## CdClI in No. 12
r2SCAN+D3(BJ) results
average Cd-site bond length (3 nearest neighbors): 2.682 angstrom